Computed values

When the point defect Mg_C in 3C-carborundum (space group F-43m) (defect charge +4, off-center Mg resembling an interstitial next to a vacancy, scattering by free carriers excluded, 1e20 defects per cm³) is calculated with HSE06 (partly with r2SCAN force constants) + T-matrix and Boltzmann transport (remark: the same calculation in r2SCAN missed its lab check on dopants that give free carriers; may not be converged in the phonon mesh; from a small supercell, whose images affect the defect strongly), the κ_L (300 K, defect mass perturbation only) is 481 W/(m K).